First-principles data

| Crystal | Theory | Remark | Result |
|---|---|---|---|
| crystalline Nb3HfN4 gate electrode on a-Al2O3, with 7 interfacial O atoms per nm² | r2SCAN with HSE06 band edges | a learned potential made the glass; doubtful | hole barrier height 2.845 eV |
| MgGeP2(110) (I-42d)/AgGaSe2(110) (I-42d) junction | r2SCAN+rVV10 with HSE06 band edges | not checked against measurements | valence band offset (MgGeP2 relative to AgGaSe2) -0.18 eV; conduction band offset (MgGeP2 relative to AgGaSe2) 0.52 eV |